- K3Mn2O8 [R-3m, rhombohedral]: r2SCAN+U volume 15.4 Å³ per atom
- ordered Hf0.5Ti0.5N [C2/m, monoclinic]: DFT-r2SCAN shear modulus 171 GPa, Young's modulus 424 GPa
- kesterite Ag2ZnSnTe4: DFT-r2SCAN formation energy -0.28 eV per atom
- Pd3Pb2As [Cmc21, orthorhombic]: DFT-r2SCAN bulk modulus 98 GPa
- HfZr3O(10-11) surface [R-3, rhombohedral]: DFT-r2SCAN surface energy 2.03 J/m²
- Hf2NbTl [P4/mmm]: DFT-r2SCAN elongation of the equilibrium shape 1, flatness of the equilibrium shape 1.189, share of the equilibrium shape on its main form of face 28 %, mean surface energy of the equilibrium shape 1.73 J/m², formation energy of a 5 nm particle 0.241 eV per atom, sphericity of the equilibrium shape 0.94
- Pd4ZnIn3(110) surface [P4/mmm, tetragonal]: DFT-r2SCAN (remark: on (110), with the saddle 0.04 eV below the gas) barrier to splitting gaseous H2S in r2SCAN 0.00 eV
- MgZr3Zn4 [I4/mmm, tetragonal]: DFT-r2SCAN formation energy -0.29 eV per atom
- Fe3GeTe2 (FGT) [P63/mmc, hexagonal]: DFT-r2SCAN bulk modulus 39 GPa
- CdC4N2H14Cl4 [P21/c, monoclinic]: G₀W₀@r2SCAN computed band gap by G0W0 6.12 eV
- Mg2SCl2 [P-3m1, trigonal]: DFT-r2SCAN formation energy -1.97 eV per atom
- TmBi2O4Br [P4/mmm, tetragonal]: DFT-HSE06 (remark: 4f levels left out) computed band gap 2.37 eV
- Pt(CH5N)2(C5H6ON3)2·4H2O [P-1, triclinic]: r2SCAN+rVV10 density 2.06 g/cm³, energy above competing phases 111 meV/atom, cohesive energy 4.33 eV/atom
- B27 titanium monosilicide, isolated Ta impurity: DFT-r2SCAN heat of solution of Ta on Ti's site -1.07 eV, heat of solution of Ta on Ti's site at saturation 0.04 eV, change of volume by one atom of Ta on Ti's site 0.4 Å³, binding energy of Ta on Ti's site with a vacancy 0.13 eV
- YMgPd(21-30) surface [P-62m, hexagonal]: DFT-r2SCAN surface energy 1.14 J/m²
- Co2PdNb4Te12(40-1) surface [C2/m, monoclinic], no spin: r2SCAN+rVV10 work function 4.83 eV